Computed values

crystal	space group	system	theory	result
SeZn	Fm-3m	-	DFT (r2SCAN)	interband ε2 (0.5 eV) 0.00; interband ε2 (0.75 eV) 0.00; interband ε2 (1 eV) 0.00; interband ε2 (1.25 eV) 0.00; interband ε2 (1.5 eV) 0.00; interband ε2 (2 eV) 0.04
CoGaIrTi	F-43m	-	DFT (r2SCAN)	sizes of spin moments (with spin-orbit coupling, Co) 1.48 μB
FO4Sb3	Cc	121Sb Mössbauer spectroscopy	r2SCAN+rVV10	mean isomer shift against InSb -3.95 mm/s
MgPd2Zn2Zr2	C2/m	-	DFT (r2SCAN)	reflectance (450 nm) 49 %; reflectance (550 nm) 55 %; reflectance (633 nm) 58 %; reflectance (650 nm) 58 %
C14H22I2N2O4PtS2	P-1	-	r2SCAN+rVV10	electrons per atom (filled shells, C 2p) 2.9; band centre from the valence band top (filled shells, C 2p) -5.63 eV; electrons per atom (filled shells, O 2p) 4.7; band centre from the valence band top (filled shells, O 2p) -4.30 eV; electrons per atom (filled shells, S 3p) 2.7; band centre from the valence band top (filled shells, S 3p) -5.15 eV
Ga6V6Zr	Immm	-	DFT (r2SCAN)	states at the Fermi level 0.55 per eV per atom
CsInO	Cmce	-	r2SCAN+rVV10	colour CIELAB (L*) 66; colour CIELAB (a*) -2; colour CIELAB (b*) 7; colour CIELAB (C*) 7
FeSi2Ta	Immm	-	DFT (r2SCAN)	electrons per atom (filled shells, Ta 5d) 4.3; band centre from the Fermi level (filled shells, Ta 5d) -3.31 eV; electrons per atom (filled shells, Fe 3d) 7.1; band centre from the Fermi level (filled shells, Fe 3d) -2.24 eV; electrons per atom (filled shells, Si 3p) 2.8; band centre from the Fermi level (filled shells, Si 3p) -4.79 eV